First-principles data

Formula & Space group & Case & Theory & Long-wavelength refractive index (IPA) & Static birefringence Δn (IPA) \\
\hline
CrTiTaO₆ & P4₂nm & gap: HSE06, wavelength: 193, thickness: 500 & r2SCAN with independent particles and HSE06's gap, at long wavelengths & 2.27 & 0.134 \\